We ran LAK with a full core hole on r²SCAN geometries on an O atom (neighbours Ga at 2.08 Å (which has 4 O), In at 2.09 Å (5 O), In at 2.14 Å (5 O), In at 2.50 Å (6 O); 2.47 Å from the defect) at an O vacancy (charge +2; the missing O was bonded to 1 In, 1 Ga and 1 Zn; nearest metals Ga at 2.2 Å, In at 2.5 Å, Zn at 2.6 Å, In at 3.1 Å and Ga at 3.5 Å) in amorphous In-Ga-Zn oxide (In:Ga:Zn = 3:2:1) (1 eV broadening, energy scale calibrated to ZnO's measured peak) (remark: not checked against measurements; a learned potential made the glass) and found that its X-ray absorption cross-section σ at O K-edge peak 1 of 3 is 1.21 Mb, its cross section at the 2nd of 3 maxima in the O K-edge NEXAFS is 0.80 Mb and its O K-edge absorption cross section at the 3rd of 3 peaks is 0.40 Mb.
We ran LAK with a full core hole on r²SCAN geometries on an O atom (neighbours Ga at 1.83 Å (which has 4 O), Ga at 1.92 Å (5 O), Ga at 2.05 Å (5 O)) in amorphous Ga-Zn oxide (Ga:Zn = 5:1) (defect-free, quenched sample 6, 1 eV broadening, energy scale calibrated to ZnO's measured peak) (remark: not checked against measurements; a learned potential made the glass) and found that its X-ray absorption cross-section σ at O K-edge peak 1 of 3 is 1.26 Mb, its cross section at the 2nd of 3 maxima in the O K-edge NEXAFS is 0.53 Mb and its O K-edge absorption cross section at the 3rd of 3 peaks is 0.57 Mb.
We ran LAK with a full core hole on r²SCAN geometries on an O atom (neighbours Ga at 1.86 Å (which has 4 O), Ga at 1.87 Å (4 O), In at 2.20 Å (6 O)) in a-InGaZnO (In:Ga:Zn = 2:3:1) (defect-free, quenched sample 6, 1 eV broadening, energy scale calibrated to ZnO's measured peak) (remark: not checked against measurements; a learned potential made the glass) and found that its absorption cross-section at the only O K-edge peak is 1.21 Mb.
We ran r²SCAN with half a core hole on an O atom (neighbours Zn at 1.89 Å (which has 3 O), Zn at 2.07 Å (4 O), In at 2.29 Å (6 O), In at 2.32 Å (5 O); 2.3 Å from the defect) at an O vacancy (charge 0; the missing O was bonded to 5 Zn; nearest metals Zn at 1.7 Å, Zn at 1.8 Å, Zn at 2.0 Å, Zn at 2.1 Å and Zn at 2.5 Å) in amorphous oxide of In and Zn in the atomic ratio 1:2 (1 eV broadening, energy scale calibrated to ZnO's measured peak) (remark: not checked against measurements; a learned potential made the glass; it may ionize in a larger cell) and found that its X-ray absorption cross-section σ at O K-edge peak 1 of 3 is 1.31 Mb, its cross section at the 2nd of 3 maxima in the O K-edge NEXAFS is 0.71 Mb and its O K-edge absorption cross section at the 3rd of 3 peaks is 0.57 Mb.